Calculated properties

transition-state theory with Eckart tunneling on ωB97M-V//ωB97X-D3(BJ) predicts that the gas-phase abstraction V(N(CH3)2)4 + CH3 → V(CH3NCH2)(N(CH3)2)3 + CH4 (remark: not checked against measurements) has a log₁₀ of the second-order rate constant (cm³ molecule⁻¹ s⁻¹) in the infinite-pressure limit at 100 °C of -16.8, a log₁₀ of the second-order rate constant (cm³ molecule⁻¹ s⁻¹) in the infinite-pressure limit at 200 °C of -16.0, a log₁₀ of the second-order rate constant (cm³ molecule⁻¹ s⁻¹) in the infinite-pressure limit at 300 °C of -15.4 and a log₁₀ of the second-order rate constant (cm³ molecule⁻¹ s⁻¹) in the infinite-pressure limit at 400 °C of -15.0. r²SCAN + T-matrix and Boltzmann transport predicts that substitutional Cu on the Mg site (Cu_Mg) in MgO (charge state q = 0, spin S = 1/2, defect density 1×10²⁰ cm⁻³, relaxation time approximation at 300 K) (remark: this method missed its lab check; leaves out scattering by the defect's spin or reorientation) has a 50% accumulation frequency of the lattice thermal conductivity of 6.7 THz and a phonon mean free path (MFP) at which cumulative κ reaches 50% of the total of 26 nm. PBE0-D3(BJ)//ωB97X-D3(BJ) gives the gas-phase dissociation BBr3(NHMe2) → BBr2(NHMe2) + Br (remark: not checked against measurements) a bond dissociation energy (BDE) at 0 K of 4.05 eV. r²SCAN gives As on Si's site next to N on C's site in 4H-SiC (P63mc) (in its lowest form at each charge) (remark: not checked against measurements) an E(+/0) - E_VBM of 1.41 eV, a d(ET − EV)/dp, +1/0 level of 14 meV/GPa and a pressure coefficient of the depth of the (+1/0) charge transition level below the conduction band edge of -12 meV/GPa. r²SCAN gives Zn2SnO4 (P4122) doped with W on 3.12% of the Zn sites (7.7×10²⁰ cm⁻³) (ordered neutral dopants, site coordinated by 6 O, undoped-host r2SCAN lattice, point symmetry 2) (remark: not checked against measurements) an average linear lattice strain if the cell were allowed to relax of 0.285 %, a c-axis strain εc for an unconstrained cell of 0.296 %, a relative change in lattice parameter perpendicular to c at zero stress of 0.280 %, a solute lattice expansion coefficient (linear strain per solute number density) of 3.70 Å^3 and a calculated lattice-strain contribution to the doping-induced band gap change of -0.036 eV. HSE06 on r²SCAN geometries gives interstitial palladium atom at a pure-edge Lomer dislocation in Si (Fd-3m, no. 227) (Burgers vector 1/2⟨110⟩, line along ⟨110⟩, glide plane (001), core structure: 5/7 ring, one defect per 15.4 Å of line) (remark: the same calculation in r2SCAN missed its lab check; the crystal between the cell's cores is strongly sheared) a segregation energy to the dislocation for charge state 0, sign chosen so that positive means attraction of 0.92 eV. harmonic transition-state theory on r²SCAN+rVV10//rev-vdW-DF2 predicts that the reaction RhCl(CO)2* → RhCl(CO)* + CO* on Si-terminated MnP-type RhSi(011) (axes b < a < c) precovered with 3.8 N(CH3)2 per nm² (surface cell area 1.58 nm²) (remark: the same calculation in rev-vdW-DF2 missed its lab check on clean surfaces' barriers; may be too fast, as any rise to the separated fragments isn't counted) has a log10 of the forward rate constant in s⁻¹ at 200 °C of 2.2, a log10 of the forward rate constant in s⁻¹ at 300 °C of 4.1, a log10 of the forward rate constant in s⁻¹ at 400 °C of 5.5 and a log10(sr) at 300 °C, with sr the reactive sticking coefficient without blocking by the layer of 0.0. PBEsol on HSE06 geometries predicts that the model's only Hf atom bonded to three O and two N in the amorphous HfO2 in a stack of HfO2/SiO2:N/Si(001) (remark: atoms' shifts narrowly missed their lab check; one small model of the interface; the frozen core made Hf's shifts 21% too large in test molecules) has a Hf 4f binding energy shift in the initial-state approximation, relative to the average binding energy in the interior of the amorphous HfO2 of -0.60 eV.